The (110) surface of FrK2As in Fm-3m (8.8 Å film) was studied in HSE, where its computed minimum direct band gap equals 0.290 eV. Within r²SCAN, Fe_Al in tetragonal RhGa4Al in I4/mcm (12.5% Fe substitution) is found to have a lattice constant a of 6.353 angstrom, a c-axis length of 9.717 angstrom, an average nearest-neighbor distance at the 2-coordinate dopant site of 2.521 angstrom and a volume change per atom of -0.533 %. tetragonal MnCo5Ga4 in P4/mmm was studied in GGA-PBEsol, where its net spin moment equals 0.47 μ_B/atom. Within LAK, the (10-10) surface of NaN3 in R-3m (5.3 Å film) is found to have a conduction band minimum below the vacuum level of 1.95 eV. Within HSE12, v_Ge[0] (next to 3 Ge, 2 Si, 2 Ti and 3 V) in monoclinic Ti3VGe4Si4 in C2 (36-atom supercell) is found to have a density of states within about 0.4 eV of the Fermi energy of 0.289 states/eV per atom. AgCrTe2 in R-3m was studied in GGA-PBEsol, where its average volume per atom equals 27.2 Å^3/atom. a (001)-oriented monoclinic Mn2VS4 surface in C2/m (5.2 Å thin film) was studied in GGA-PBEsol, where its net spin moment equals 0.54 μ_B/atom. The (101) surface of Ta3W2Ru in P4/mmm (12.1 Å film) was studied in HISS+SOC, where its density of states within about 0.2 eV of the Fermi energy equals 0.424 states/eV per atom. Within GGA-PBEsol, V_Ge[0] in monoclinic ordered Ge0.5Si0.5O2 in P2_1/c (36-atom supercell) (remark: doubtful: the moment doesn't fit the electron count, so bands are partly filled on this k-mesh) is found to have a net spin magnetization integrated over the cell of 3.218 μ_B and a largest single-site spin moment (m_max) of 0.370 μ_B. Within PET-MAD-S 1.6 (machine-learned potential), V_B[0] in hexagonal Pd7B3 in P6_3mc (40-atom supercell, Pd-rich conditions) is found to have an E_f of -0.20 eV. orthorhombic Zr3Pt3ZnAl2 in Amm2 was studied in r²SCAN, where its E_f equals -1.07 eV per atom. a (100)-oriented orthorhombic Lu2TlF7 surface in Cmmm (10.3 Å thin film) was studied in GGA-PBEsol, where its surface energy per unit area equals 0.41 J/m^2. tetragonal VCo2Ge in I4/mmm was studied in HSE, where its net spin moment equals 0.75 μ_B/atom. Pd_Au in tetragonal LaAu2Ge2 in I4/mmm (on 1 of 10 sublattice sites) was studied in r2SCAN+SOC, where its density of states within about 0.4 eV of the Fermi energy equals 0.299 states/eV per atom. Within GGA-PBEsol, tetragonal NbCu2 in I4/mmm (remark: without LO-TO splitting) is found to have a highest Γ-point phonon frequency of 230 cm-1. A neutral Co vacancy (site 2 of 2) in WCo2Pt in I-4m2 (36-atom cell) was studied in BEEF-vdW, where its density of states within about 0.4 eV of the Fermi energy equals 0.978 states/eV per atom, its spin polarization P close to the Fermi level equals -33.72 %, its net spin magnetization integrated over the cell equals 13.1 μ_B and its largest single-site spin moment (m_max) equals 1.164 μ_B.